crystal  space group  method  result
Fe3LaBa2O9  P-3m1  r²SCAN+U  valence-band hole effective mass within the ab plane 2.3 m_0; hole eff. mass (c direction) 3.2 m_0
Tl2Ag2PaSe4  C2/m  r²SCAN+rVV10  hole effective mass along the b axis 36 m_0
CsLaCdBr6  P-31c  r²SCAN+rVV10  valence-band hole effective mass within the ab plane 8.4 m_0; hole eff. mass (c direction) 17 m_0
VHgCsBr6  C2  r²SCAN+U+rVV10  hole effective mass along the b axis 7.3 m_0; m_h* normal to the bc plane 21 m_0
CH4EuNaO7P2  P21/c  r²SCAN+rVV10  m_h* (10° from c) 31 m_0; m_h* (10° from a*) 39 m_0
alpha-Bi2O5Se  Aem2  r²SCAN+rVV10  hole effective mass along the b axis 1.8 m_0; a-axis hole effective mass 1.9 m_0; hole eff. mass (c direction) 5.5 m_0
Ca2CeZrAs4  P2/m  DFT (r2SCAN)  hole effective mass along the b axis 0.43 m_0; valence-band hole effective mass at an angle of 4° to a 0.68 m_0; hole effective mass at 4° from the normal to the ab plane 1.0 m_0
Cs2RbMgCl5  Immm  r²SCAN+rVV10  hole effective mass along the b axis 0.95 m_0; a-axis hole effective mass 14 m_0; hole eff. mass (c direction) 19 m_0
Rb2UP2O8  P-3  r²SCAN+U  valence-band hole effective mass within the ab plane 20 m_0
CdSrB2O5  C2/c  DFT (r2SCAN)  hole effective mass along the b axis 3.1 m_0; m_h* (3° from c) 5.8 m_0; m_h* (3° from a*) 32 m_0
TaLiTe3O12  P1  DFT (r2SCAN)  m*_h (10° off [011]) 4.4 m_0; m_h* (7° from a*) 5.0 m_0; m*_h (11° off [01−1]) 8.8 m_0
NpTb3Rb4S8  R-3m  r²SCAN+rVV10  valence-band hole effective mass within the ab plane 1.4 m_0; hole eff. mass (c direction) 26 m_0
C11H8Cl2CuN2O  P-1  r²SCAN+rVV10  m*_h (6° off [1−11]) 4.9 m_0; m*_h (3° off [1−1−1]) 9.8 m_0
C16H11N2OP  P-1  r²SCAN+rVV10  m*_h (2° off [1−10]) 2.4 m_0; m*_h (17° off [110]) 27 m_0
Sn5La12S28  P1  r²SCAN+rVV10  m*_h (3° off [01−1]) 3.3 m_0; valence-band hole effective mass at an angle of 4° to a 5.5 m_0; m*_h (5° off [1−1−1]) 8.2 m_0
KLiScCl5  C2/c  r²SCAN+rVV10  m_h* (5° from a*) 3.6 m_0; hole effective mass along the b axis 4.4 m_0; m_h* (5° from c) 9.4 m_0
C8H12N8O5  P-1  r²SCAN+rVV10  m*_h (17° off [111]) 6.0 m_0; m*_h (10° off [1−1−1]) 16 m_0; m*_h (18° off [01−1]) 22 m_0
BiSO4F  Pnma  DFT (r2SCAN)  a-axis hole effective mass 0.60 m_0; hole effective mass along the b axis 0.76 m_0; hole eff. mass (c direction) 2.9 m_0
AlBaH5  Pna21  DFT (r2SCAN)  hole effective mass along the b axis 0.59 m_0; a-axis hole effective mass 0.88 m_0; hole eff. mass (c direction) 0.99 m_0
chalcopyrite CaGeN2  -  DFT (r2SCAN)  valence-band hole effective mass within the ab plane 2.0 m_0; hole eff. mass (c direction) 0.49 m_0
orthorhombic CaGeO3 perovskite  -  DFT (r2SCAN)  hole effective mass along the b axis 1.8 m_0; hole eff. mass (c direction) 1.9 m_0; a-axis hole effective mass 2.6 m_0
KNa2LiRh2O6  C2/m  DFT (r2SCAN)  valence-band hole effective mass at an angle of 7° to a 2.0 m_0; hole effective mass along the b axis 2.7 m_0; hole effective mass at 7° from the normal to the ab plane 5.7 m_0
Fe4YLa3O12  Pm  r²SCAN+U  m*_h (22° off [101]) 1.0 m_0; valence-band hole effective mass at an angle of 22° to a 1.6 m_0; hole effective mass along the b axis 2.3 m_0
Co3Ag2F8  C2/m  r²SCAN+U  m_h* (⊥ ab plane) 3.5 m_0; a-axis hole effective mass 20 m_0